Calculated properties

r2SCAN on HSE06 geometries predicts that gallium at the hafnium position in HfZrO₄ (HZO) (space group Pc, No. 7) (polar orthorhombic phase, Hf and Zr in alternate (001) planes, charge 0, spin 1/2, about C1 symmetry, nucleus: Hf with 7 O at 2.03 to 2.28 Å, 3.77 Å from the atom with the most spin) (remark: a lower, rearranged state exists) has an atomic spin population (Voronoi partitioning) of -0.001 electrons.